DFT results

According to HSE06, ZnHg2S3 (Cmc21, #36) has a theoretical band gap of 1.29 eV. According to r2SCAN, Cd7PbCl12F6 (P312, #149) has a ρ_calc of 4.33 g/cm³, an energy relative to the most stable decomposition products of 20 meV per atom and a cohesive energy of 2.86 eV per atom.